Simulation summary

Q: What does r²SCAN+rVV10 give for an O atom (in CH3AlClO3; bonded to H and O; accepting an H bond from O, donating an H bond to O) of the adsorbed product of the step O-AlMeCl* + O3 → O-AlCl(CH2-OOOH)* (earlier: AlMe2Cl monomer binds at O-H and loses Me as CH4) on hydroxylated α-cristobalite SiO2(101) (single silanols, 4.9 OH/nm²) (surface coverage 0.61 nm⁻²) (remark: the product may have lower forms)?
A: The O–H bond length is 0.98 Å, the internuclear distance of the oxygen-oxygen bond is 1.47 Å, the hydrogen-bond distance to the H of the donor O–H group is 1.49 Å, the H···O distance of the donated hydrogen bond is 2.05 Å and the height h above the top non-H atom of the adsorbate-free slab is 1.3 Å.